Task: estimate the rev-vdW-DF2 result for O(ads) on Mo(110) predosed with Br to 3.6 atoms per nm² (A = 1.12 nm²).
Answer: d_min(O–Mo), adsorbate O to surface Mo 2.02 Å